ordered LiTa0.125Nb0.875O3 (space group R3, rhombohedral), F replacing O, site 9b at 0.02 0.67 0.22, in the growth that favours it most by r2SCAN with HSE06 band edges (remark: further charges may be stable) -> defect formation energy at the valence band maximum (q = 0) 0.82 eV
Ca3WO6 (tricalcium tungstate) (space group R-3, rhombohedral), Nb replacing W, site 3b at 0 0 0.5, in the growth that favours it most by r2SCAN with HSE06 band edges -> defect formation energy at the valence band maximum (q = 0) 1.05 eV, defect formation energy at the valence band maximum (q = -1) 2.55 eV
Ba2AlNbO6 (barium aluminum niobate) (space group Fm-3m, cubic), Nb-on-Al antisite, in the growth that favours it most by r2SCAN with HSE06 band edges (remark: further charges may be stable) -> defect formation energy at the valence band maximum (q = +2) -6.76 eV, defect formation energy at the valence band maximum (q = +1) -3.04 eV, defect formation energy at the valence band maximum (q = 0) 0.76 eV, defect formation energy at the valence band maximum (q = -1) 4.62 eV
Zn2BaO3 (space group Immm, orthorhombic), La replacing Ba, in the growth that favours it most by r2SCAN with HSE06 band edges (remark: further charges may be stable) -> defect formation energy at the valence band maximum (q = +1) -1.38 eV, defect formation energy at the valence band maximum (q = 0) 1.77 eV
V3IrO9 (space group C2/c, monoclinic), Co replacing Ir, in the growth that favours it most by r2SCAN with HSE06 band edges -> defect formation energy at the valence band maximum (q = 0) 0.65 eV
ZnBeSi2As4 (space group I-4, tetragonal), Mn replacing Zn, in the growth that favours it most by r2SCAN with HSE06 band edges (remark: further charges may be stable) -> defect formation energy at the valence band maximum (q = +2) 0.91 eV, defect formation energy at the valence band maximum (q = +1) 0.48 eV, defect formation energy at the valence band maximum (q = 0) 0.39 eV
Nb2Ba2O7 (space group Cmc21, orthorhombic), Ti replacing Nb, site 4a at 0 0.44 0.99, in the growth that favours it most by r2SCAN with HSE06 band edges (remark: further charges may be stable) -> defect formation energy at the valence band maximum (q = +1) 0.53 eV, defect formation energy at the valence band maximum (q = -1) 2.56 eV
ordered Hf0.5Ti0.5O2 (space group P-1, triclinic), Ti-on-Hf antisite, in the growth that favours it most by r2SCAN with HSE06 band edges -> defect formation energy at the valence band maximum (q = +3) -2.02 eV, defect formation energy at the valence band maximum (q = +2) -1.44 eV, defect formation energy at the valence band maximum (q = 0) 0.44 eV, defect formation energy at the valence band maximum (q = -1) 4.45 eV
K3OI (space group Pm-3m, cubic), O-site vacancy, in the growth that favours it most by r2SCAN+rVV10 with HSE06 band edges (remark: further charges may be stable) -> defect formation energy at the valence band maximum (q = +2) -1.71 eV, defect formation energy at the valence band maximum (q = +1) -1.01 eV, defect formation energy at the valence band maximum (q = 0) 1.14 eV
Bi2WO4(TeO3)2 (space group C2/c), Te on W's site, in the growth that favours it most by r2SCAN+rVV10 with HSE06 band edges -> defect formation energy at the valence band maximum (q = +1) 0.20 eV, defect formation energy at the valence band maximum (q = 0) 0.58 eV, defect formation energy at the valence band maximum (q = -1) 3.52 eV, defect formation energy at the valence band maximum (q = -2) 5.22 eV
Ba2Si5N8 (space group Pmn21, orthorhombic), Tb replacing Ba, site 2a at 0 0.14 0.37, in the growth that favours it most by r2SCAN with HSE06 band edges (remark: further charges may be stable) -> defect formation energy at the valence band maximum (q = +1) -1.59 eV
spinel zinc rhodium oxide, Al replacing Zn, in the growth that favours it most by r2SCAN with HSE06 band edges (remark: further charges may be stable) -> defect formation energy at the valence band maximum (q = +1) -0.20 eV
brannerite-type magnesium metavanadate, Mg-site vacancy, in the growth that favours it most by r2SCAN with HSE06 band edges -> defect formation energy at the valence band maximum (q = +2) 0.05 eV
Ba2Zr7O16 (space group R-3), Ba on Zr's site, site 18f at 0.0 0.37 0.88, in the growth that favours it most by r2SCAN with HSE06 band edges (remark: further charges may be stable) -> defect formation energy at the valence band maximum (q = 0) 4.82 eV, defect formation energy at the valence band maximum (q = -1) 6.33 eV, defect formation energy at the valence band maximum (q = -2) 7.91 eV
KNb3O8 (space group Cmcm), interstitial Nb, in the growth that favours it most by r2SCAN with HSE06 band edges -> defect formation energy at the valence band maximum (q = +4) -10.15 eV, defect formation energy at the valence band maximum (q = +3) -6.88 eV
ZnO (zinc oxide), vanadium replacing Zn, in the growth that favours it most by r2SCAN with HSE06 band edges (remark: further charges may be stable) -> defect formation energy at the valence band maximum (q = +1) -1.82 eV